DFT results

When tetragonal CrAgCuO$_{4}$ [I-4, #82] is calculated with PET-MAD-S 1.6 (machine-learned potential) (remark: without LO-TO splitting), the ω$_{max}$(Γ) is 817 cm-1.